Computed values

tetragonal GeO2, Ni substitutional on Ge, charge -2, spin 1, about D2h symmetry, nucleus: Ge with 6 O at 1.81 to 1.96 Å, 3.39 Å from the atom with the most spin, mean of 4 alike | DD-PBE0 on HSE06 geometries | ⁷³Ge NQCC (eQV_zz/h) -12.4 MHz | Voronoi spin population of the atom 0.002 electrons